crystal	system	method	net number of unpaired spins at a separation of 2.2 Å
free pair of neutral sodium and palladium atoms	spin treatment: unrestricted, state: lowest found	scalar-relativistic r²SCAN	1